{"compound": "V_O in a stack of (010) m-HfO2 between (001) TiN electrodes", "system": "mixed Hf/Ti site (4 Hf, 1 Ti), 2.2 Å from the electrode's outermost plane at interface 2, 9.4×10¹³ cm⁻²", "method": "PBEsol", "remark": "one site in one model; only its sign was checked against measurements", "change in electron barrier height, ΔΦB,n (positive = higher EWF) [eV]": 0.05}
{"compound": "an O vacancy in a stack of amorphous ZrO2 between TiN(001) electrodes with 5.2 more O per nm²", "system": "1.9 Å from the electrode's outer plane at interface 1, at a site bonded to 1 Ti + 2 Zr, 8.6×10¹³ per cm²", "method": "r²SCAN", "remark": "one site in one model; only metastable here; includes a wider rearrangement of the stack; only its sign was checked against measurements", "change in electron barrier height, ΔΦB,n (positive = higher EWF) [eV]": -0.20}
{"compound": "interstitial N in a stack of orthorhombic Hf0.5Zr0.5O2 between TiN(111) electrodes", "system": "1.4 Å from the electrode's outer plane at interface 1, 6.3×10¹³ per cm²", "method": "LAK", "remark": "one site in one model; the oxide holds a little charge at the Fermi level; only its sign was checked against measurements", "change in electron barrier height, ΔΦB,n (positive = higher EWF) [eV]": -0.01}
{"compound": "F on the O site of an amorphous HfO2 film stacked between W(110) electrodes", "system": "mixed Hf/W site (1 Hf, 3 W), 2.1 Å from the electrode's outermost plane at interface 1, 8.8×10¹³ cm⁻²", "method": "PBEsol", "remark": "one site in one model; the defect moves or rebonds away from this site; only its sign was checked against measurements", "change in electron barrier height, ΔΦB,n (positive = higher EWF) [eV]": 0.09}
{"compound": "Si_Hf in the TaN(001)/a-HfO2/TaN(001) stack with 4.8 excess O per nm²", "system": "mixed N/O site (1 N, 6 O), 3.0 Å from the electrode's outermost plane at interface 1, 8.0×10¹³ cm⁻²", "method": "PBEsol", "remark": "one site in one model; includes a wider rearrangement of the stack; another form of the defect shifts it differently; only its sign was checked against measurements", "change in electron barrier height, ΔΦB,n (positive = higher EWF) [eV]": -0.10}
{"compound": "V_O in TaN(001)/a-Al2O3/TaN(001) with 4.8 additional O/nm²", "system": "within the amorphous Al2O3 layer, d = 3.7 Å from the electrode's outermost plane, interface 2, 3 Al neighbours, 8.0×10¹³ cm^-2", "method": "LAK", "remark": "one site in one model; includes a wider rearrangement of the stack; another form of the defect shifts it differently; only its sign was checked against measurements", "change in electron barrier height, ΔΦB,n (positive = higher EWF) [eV]": -0.52}
{"compound": "H interstitial in a stack of monoclinic HfO2(001) between two Ti3AlC(001) electrodes", "system": "located in the electrode at a distance of 4.1 Å from interface #1, areal concentration 7.5×10¹³ cm⁻²", "method": "HSE06", "remark": "one site in one model; run without spin; only its sign was checked against measurements", "change in electron barrier height, ΔΦB,n (positive = higher EWF) [eV]": -0.01}
{"compound": "substitutional Y_Hf in a Mo(110)/m-HfO2(010)/Mo(110) stack with 5.6 excess O atoms per nm²", "system": "in m-HfO2, 3.0 Å from the outermost atomic plane of the electrode at interface 1, coordinated by 7 O, 9.4×10¹³ cm⁻²", "method": "r²SCAN", "remark": "one site in one model; includes another atom's leaving its site; another form of the defect shifts it differently; only its sign was checked against measurements", "change in electron barrier height, ΔΦB,n (positive = higher EWF) [eV]": 0.05}
{"compound": "La-for-Al substitution in the W(110)/a-Al2O3/W(110) stack (excess O: 6.2 nm⁻²)", "system": "2.9 Å from the outer electrode plane, interface 1, nearest neighbours 4 O, 8.8×10¹³ per cm²", "method": "r²SCAN", "remark": "one site in one model; includes a wider rearrangement of the stack; only its sign was checked against measurements", "change in electron barrier height, ΔΦB,n (positive = higher EWF) [eV]": 0.27}
{"compound": "interstitial H in a stack of orthorhombic Hf0.5Zr0.5O2 between W(001) electrodes with 6.0 more O per nm²", "system": "3.1 Å inside the electrode from interface 2, 7.5×10¹³ per cm²", "method": "HSE06", "remark": "one site in one model; only its sign was checked against measurements", "change in electron barrier height, ΔΦB,n (positive = higher EWF) [eV]": -0.01}
{"compound": "V_O in a TiN(001)/a-Al2O3/TiN(001) stack", "system": "mixed Al/Ti site (3 Al, 1 Ti), 2.2 Å from the electrode's outermost plane at interface 1, 8.6×10¹³ cm⁻²", "method": "LAK", "remark": "one site in one model; includes a wider rearrangement of the stack; only its sign was checked against measurements", "change in electron barrier height, ΔΦB,n (positive = higher EWF) [eV]": 0.05}
{"compound": "O vacancy (V_O) in an MIM stack of amorphous Al2O3 with Mo(110) electrodes", "system": "mixed Al/Mo site (1 Al, 3 Mo), 1.1 Å from the electrode's outermost plane at interface 1, 8.9×10¹³ cm⁻²", "method": "HSE06", "remark": "one site in one model; only its sign was checked against measurements", "change in electron barrier height, ΔΦB,n (positive = higher EWF) [eV]": 0.06}
{"compound": "Cl on O's site in a stack of amorphous HfO2 between Pt(111) electrodes", "system": "2.1 Å from the electrode's outer plane at interface 1, at a site bonded to 2 Hf + 1 Pt, 9.9×10¹³ per cm²", "method": "LAK", "remark": "one site in one model; includes another atom's leaving its site; includes a wider rearrangement of the stack; another form of the defect shifts it differently; run without spin; only its sign was checked against measurements", "change in electron barrier height, ΔΦB,n (positive = higher EWF) [eV]": -0.44}
{"compound": "Ru on Hf's site in a stack of amorphous HfO2 between Ru(0001) electrodes", "system": "mixed O/Ru site (5 O, 3 Ru), 2.1 Å from the electrode's outermost plane at interface 1, 10.5×10¹³ cm⁻²", "method": "LAK", "remark": "one site in one model; includes another atom's leaving its site; another form of the defect shifts it differently; includes a wider rearrangement of the stack; only its sign was checked against measurements", "change in electron barrier height, ΔΦB,n (positive = higher EWF) [eV]": 0.23}